Y3Co2Pd (P4/mmm) by DFT-r2SCAN → volume-normalized absorption cross section of a small nanosphere in water (400–700 nm) 17 μm²/μm³, volume-normalized absorption cross section of a small nanosphere in water (700–1350 nm) 6.6 μm²/μm³
Ac₂MgN₂I₂ (I4/mmm, No. 139) by r²SCAN+rVV10 → density of states effective mass for electrons 0.52 m0, effective density of states in the conduction band at 300 K 9.4e+18 per cm³, energy distance from the lowest conduction band to the next 0.58 eV, hole mass 1.0 m0, effective hole mass for density of states calculations 2.0 m0, valence-band effective DOS at 300 K 7.3e+19 per cm³
HoPt4In (F-43m) by DFT-r2SCAN → D(E_F) 0.58 per eV per atom
Ba2SiP2 (P21/c) by r²SCAN+rVV10 → splitting of the top two valence bands 0.29 eV
HfNi₅P (P4/mmm, No. 123) by DFT-r2SCAN → Re(ε) at 633 nm 5.5, ε_2 at 633 nm 26
Cs₃GeAsSe₅ (P2₁/c, No. 14) by r²SCAN+rVV10 → cell volume per atom 35 Å³ per atom
La₅Mg₄Cu (P4/mmm, No. 123) by DFT-r2SCAN → J_s 0.013 T, spin polarization at the Fermi level -5 %
LiInNpBr6 (P-31c) by r²SCAN+U → mean Bader charge on lithium atoms 0.92 e, mean Bader charge on indium atoms 0.81 e, mean Bader charge on neptunium atoms 2.17 e, mean Bader charge on bromine atoms -0.65 e
TlPuVO₆ (C2, No. 5) by DFT-r2SCAN → magnetic moment per atom 0.2 μB per atom
Pd₇Cu₄Ga (P3̄m1, No. 164) by DFT-r2SCAN → d_NN(Cu–Cu) 2.45 angstrom, minimum palladium–gallium bond distance d_min 2.46 angstrom, minimum palladium–copper bond distance d_min 2.54 angstrom
Mn₅GaS₈ (F4̄3m, No. 216) by DFT-r2SCAN → Re(ε) at 633 nm 3.0, ε_2 at 633 nm 4.0
Ba₃SrSi₂ (Pmc2₁, No. 26) by r²SCAN shifted to the HSE06 gap → long-wavelength refractive index 3.88, high-frequency dielectric constant ε_∞ 15.0, optical constant n at 589 nm 3.69, birefringence in the long-wavelength limit 0.133, birefringence at 589 nm 0.615, photon energy at which the direct absorption coefficient reaches 1 μm⁻¹ 0.64 eV
Y₃Rh (Cmcm, No. 63) by DFT-r2SCAN → bare plasma frequency ω_pl 2.27 eV, square root of the mean-square Fermi velocity 2.35 ×10⁵ m/s, ρ_0λ product 24.3 ×10⁻¹⁶ Ω m², smallest intraband plasma frequency 1.82 eV, largest principal value of ω_p 2.59 eV, ρ_0λ along the best axis 19.7 ×10⁻¹⁶ Ω m²
ZnF₂ (Cmce, No. 64) by r²SCAN+rVV10 → convex hull distance ΔE_hull 101 meV/atom, crystal binding energy relative to isolated atoms 3.67 eV per atom, density 4.81 g/cc; vs measured: ZnF2 (P42/mnm): cohesive energy 3.539 eV per atom (298 K, atomization enthalpy); ZnF2 (tetragonal, P42/mnm): density 4.9 g/cm³
Re₃Te₈Cl₃ (P2₁2₁2, No. 18) by r²SCAN+rVV10 → mean Bader atomic volume of rhenium 16.0 Å3, mean Bader atomic volume of tellurium 33.0 Å3, mean Bader atomic volume of chlorine 32.5 Å3
KTlCdF4 (I4mm) by DFT-r2SCAN → electron eff. mass (ab plane) 0.52 m0, effective electron mass in the c direction 15 m0